## a-InGaZnO4, O atom (of a hydroxyl; neighbours Zn at 2.00 Å (which has 4 O), Zn at 2.03 Å (4 O), Zn at 2.04 Å (4 O); H at 0.978 Å; 0.98 Å from the defect) at interstitial H (charge +1; as a hydroxyl; nearest metals Zn at 2.3 Å, Zn at 2.6 Å, Zn at 2.6 Å, Zn at 2.7 Å and Ga at 2.8 Å)
LAK on r2SCAN geometries results
remark: such values missed their lab check; a learned potential made the glass
quadrupole coupling C_Q of ¹⁷O: -5.23 MHz
field-gradient asymmetry η: 0.29

## amorphous indium zinc oxide with an atomic In:Zn ratio of 1:1, O atom (bonded to 2 In and 1 Zn; to 2 In and 2 Zn without the defect; 3.39 Å from the defect) at an O vacancy holding one H (charge -1; as H on metal; the missing O was bonded to 2 In and 1 Zn; nearest metals In at 1.9 Å, Zn at 2.1 Å, In at 2.2 Å, In at 3.2 Å and Zn at 3.6 Å)
HSE06 on r2SCAN geometries results
remark: such values missed their lab check; a learned potential made the glass; the structure isn't a minimum in HSE06; it may ionize in a larger cell; metals trap two of the electrons, and in HSE06 such forms are almost never as stable as charge +1
quadrupole coupling C_Q of ¹⁷O: -2.12 MHz